Simulation summary

With DD-PBE0 on HSE06 geometries, we obtain for the In–Fe complex (In_Si–Fe_i) in diamond cubic silicon [Fd-3m] (charge 0, spin 3/2, about C2v symmetry, nucleus: Si with 4 Si at 2.35 to 2.36 Å, 4.57 Å from the atom with the most spin, mean of 2 alike) a net spin on the atom (in its Voronoi cell) of 0.005 electrons.